r²SCAN predicts that intermetallic Rh8Pt [I4/mmm] has a volume-normalized absorption cross section of a small nanosphere in water (400–700 nm) of 6.4 μm²/μm³ and a volume-normalized absorption cross section of a small nanosphere in water (700–1350 nm) of 1.4 μm²/μm³.

r²SCAN gives RuY2GeSi [C2/m] a mean Bader effective charge QB of Y of 1.61 e, a mean Bader effective charge QB of Ru of -1.32 e, a mean Bader effective charge QB of Ge of -1.57 e and a mean Bader effective charge QB of Si of -0.33 e.

r2SCAN+rVV10 predicts that intermetallic PdPtBi6 [R-3] has a volume per atom of 27.4 Å³/atom.

r2SCAN+rVV10 predicts that Cs2RbAs2 [C2/c] has a Js of 0.059 T and a Fermi-level spin polarization of -99 %.